We ran transition-state theory on r²SCAN+rVV10 on the reaction O-H* + Ru(chd)(CO)3 → O-Ru(CO)3(chd·H)* (Ru(chd)(CO)3 = tricarbonyl(1,3-cyclohexadiene)ruthenium) at a full inhibitor layer of bis(dimethylamino)dimethylsilane (bound by SiMe2(NMe2)2 + H* → SiC4H12N* + C2H7N; 2.1 per nm²), less one molecule per cell, on non-crystalline SiO2 with 4.1 surface OH groups per square nanometer (1.45 nm² supercell, gas pressure 10 Pa) (remark: not checked against measurements; an unconfirmed saddle; one patch of a glass that a learned potential made; the reference layer relaxed to a lower form; the slab has a lower form; with estimated vibrations) and found that its log10 of the pre-exponential factor for the reaction from the adsorbed state in s⁻¹ at 250 °C is 12.5 and its log10 of the rate constant from the adsorbed state in s⁻¹ at 250 °C is 0.3.